ordered Sn₀.₅Si₀.₅O₂ [F-43m] was studied in B3LYP, where its calculated minimum vertical band gap equals 5.032 eV.
Within LDA, GaInCl₂Br₂ [C2/m] is found to have a calculated energy gap of 1.7 eV.
Within PET-OMat-S (machine-learned potential), GeSiN2O [Cm] (+3% biaxial strain in the (001) plane) is found to have a strain energy of 20.31 meV atom⁻¹ and an avg. in-plane stress (+ = tension) of 8.164 GPa.
Within PBEsol, ferroelectric LiTaO3 [R3c] (+1.2% biaxial strain in the (11-20) plane) is found to have a directional harmonic mean hole mass ⟨1/mh*⟩⁻¹ of 1.918 m₀, a strain energy of 2.462 meV atom⁻¹ and an avg. in-plane stress (+ = tension) of 3.453 GPa.
Within revPBE, InAgPCl [P3m1] is found to have an E_form of -0.4 eV atom⁻¹.
Within PBEsol, a sheet of ScTeCl (+3% biaxial strain in its plane) is found to have an avg. NN distance rNN of 2.737 Å, a thickness excluding van der Waals radii of 3.046 Å, a minimum first-shell coordination distance d_min of Te of 2.815 Å and a maximum distance from Te to its first-shell neighbors of 2.815 Å.
Within HSE06, WSrBa₂O₆ [R-3] (+1% uniaxial strain along [0001], other dimensions held) is found to have a calculated energy gap of 4.4 eV.
NiPtSi₂ [Pmc2₁] (-1% uniaxial strain along [010]) was studied in WC, where its density of states at the Fermi level equals 0.235 states/eV per atom.
antifluorite sodium selenide [Fm-3m] (-1% uniaxial strain along [001]) was studied in PBEsol, where its strain energy equals 0.339 meV atom⁻¹ and its σ (uniaxial, tension positive) equals -0.388 GPa.
NiLaBN [P4/nmm] (+1.6% biaxial strain in the (110) plane) was studied in CHGNet 0.3.0 (machine-learned potential), where its strain energy equals 3.673 meV atom⁻¹ and its avg. in-plane stress (+ = tension) equals 2.424 GPa.
Within rev-vdW-DF2, Zr₄SSeTe₆ [P3m1] is found to have a V/N of 29 Å3/atom.
Within PBEsol, a sheet of ordered FeS₀.₅Te₀.₅ (remark: doubtful: a missing or small moment may come from starting with too little spin, or none) is found to have an E_form of -0.3 eV atom⁻¹.